At the LDA level, a two-dimensional crystal of VS$_{2}$ (P-3m1) (2-layer-thick film) shows an E$_{vac}$ − E$_{F}$ of 5.76 eV.
According to PBE, a (11-20)-oriented surface of PtCu$_{2}$ (P-3m1) (6.7 Å slab) has a density of electronic states g(E) within roughly 0.2 eV on either side of the Fermi level of 0.623 states/eV per atom.
At the PET-OMAD-S (machine-learned potential) level, a (11-20)-oriented surface of ordered SnSe$_{0.5}$Te$_{0.5}$ (R-3m) (4.4 Å slab) shows a specific surface energy of 0.25 J/m2.
According to PBE+D3(BJ), a neutral Ga-site vacancy (next to 1 Ga and 3 Se) in ordered In$_{0.25}$Ga$_{0.75}$Se$_{0.5}$S$_{0.5}$ (P3m1) (simulation box of 32 atoms) has an avg. 1NN radial relaxation around the defect (+ outward, − inward) of 0.203 Å and a maximum change in position of a host atom of 1.264 Å.